DFT results

r²SCAN run on Ir16O45(NO3) (space group R32), no spin finished: volume = 10.6 Å³ per atom